Simulation summary

## ScAg$_3$As$_2$O$_8$ [C2/m, monoclinic]
HSE12s results
theoretical bandgap energy: 3.03 eV

## Ag$_2$ZnIn [I4/mmm, tetragonal], (100) surface, 8.3 Å thick layer
DFT-LDA results
theoretical bandgap energy: 0.00 eV

## Ag8Cu [P-31m], (0001) surface, 13.9 Å film
DFT (PBEsol) results
theoretical bandgap energy: 0.00 eV

## LaMnTiGe$_2$ [I$\bar{4}$m2, tetragonal], (100) surface, 8.1 Å thick layer
r2SCAN meta-GGA results
remark: doubtful
theoretical bandgap energy: 0.00 eV

## TaPt$_2$ [Cmcm, orthorhombic], (001) surface, 4.7 Å thick layer
HSE06 hybrid DFT results
theoretical bandgap energy: 0.00 eV

## HfTaNb [I4mm, tetragonal], (100) surface, 6.7 Å thick layer
HISS results
theoretical bandgap energy: 0.00 eV

## SrRhGa [P4/nmm], (100) surface, 17.4 Å film
HSE06 hybrid DFT results
theoretical bandgap energy: 0.00 eV

## FeRhAl2 [P4/mmm], (110) surface, 6.2 Å film
r2SCAN meta-GGA results
theoretical bandgap energy: 0.00 eV

## Ti2ZrMoSe3S5 [Cm]
HSE06 hybrid DFT results
theoretical bandgap energy: 0.00 eV

## TiSnSe$_4$ [C2/m, monoclinic], freestanding sheet, 2-layer stack
HSE06+D3(BJ) results
theoretical bandgap energy: 0.00 eV

## LaCN2F, (110) film, about 13 Å thick (on the ordered crystal's own axes), with Cl for the outermost F
HSEsol results
theoretical bandgap energy: 4.03 eV

## NaCaClBr$_2$ [Cmcm, orthorhombic], (100) surface, 4.1 Å thick layer
HSEsol results
theoretical bandgap energy: 5.13 eV

## Mo$_2$CoNi$_2$Si$_4$ [P$\bar{3}$m1, trigonal], (11$\bar{2}$0) surface, 7.5 Å thick layer
optPBE-vdW results
theoretical bandgap energy: 0.00 eV

## Pt$_2$Al, (100)-oriented film, thickness of about 11 Å, with substitution of the outermost Pt by Pd
HISS results
theoretical bandgap energy: 0.00 eV

## SrRuSb$_2$ [P4/nmm, tetragonal], (100) surface, 10.9 Å thick layer
optB86b-vdW results
theoretical bandgap energy: 0.00 eV

## K$_2$CdGeSe$_4$ [I$\bar{4}$2m, tetragonal]
r2SCAN+D3(BJ) results
theoretical bandgap energy: 2.23 eV

## Ca6PdBi2, (10-10) film, about 7 Å thick (on the ordered crystal's own axes), with Y for the outermost Ca
r2SCAN meta-GGA results
theoretical bandgap energy: 0.00 eV

## BaZn$_2$Ga$_5$ [Immm, orthorhombic]
HSEsol results
theoretical bandgap energy: 0.00 eV

## Ti$_2$NbVO$_8$ [Imm2, orthorhombic]
DFT (PBEsol) results
theoretical bandgap energy: 0.00 eV

## Ca$_2$AgCu$_2$ [C2/c, monoclinic], (010) surface, 8.4 Å thick layer
HSEsol results
theoretical bandgap energy: 0.00 eV

## ordered In$_{0.5}$Al$_{0.25}$Ga$_{0.25}$S [C2, monoclinic]
WC results
theoretical bandgap energy: 0.24 eV

## Ta$_2$Co$_3$Cu$_3$ [Cm, monoclinic], (010) surface, 5.4 Å thick layer
HSE06 hybrid DFT results
theoretical bandgap energy: 0.00 eV

## ZrCu$_2$Sn [P6$_3$/mmc, hexagonal], (10$\bar{1}$0) surface, 7.4 Å thick layer
HSE06 hybrid DFT results
theoretical bandgap energy: 0.00 eV

## Al$_3$PAs$_2$ [Cmc2$_1$, orthorhombic], (010) surface, 10.3 Å thick layer
HSE06 hybrid DFT results
theoretical bandgap energy: 2.31 eV